| compound | space group | experiment | method | calculated VBM–CBM gap [eV] |
|---|---|---|---|---|
| monoclinic Na5SiP3 | P2_1/c | - | HSE06 hybrid DFT | 2.0 |
| KAlTe2 | I4/mcm | - | HSE06 hybrid DFT | 2.5 |
| stannite Cu2CdSiTe4 | I-42m | - | HSE06+D3 | 1.4 |
| Na2BO2(OH) | Pnma | - | HSE06 hybrid DFT | 5.7 |
| trigonal Mn2Co3Si | P-3m1 | - | r2SCAN meta-GGA | 0.0 |
| trigonal PbTi2O6 | P-31m | - | HSE06 hybrid DFT | 2.4 |
| alpha-Hg3S2Cl2 | - | band gap 2.56 eV (indirect) | HSE06 hybrid DFT | 3.1 |
| NaAlP | C2/m | - | HSE06 hybrid DFT | 1.0 |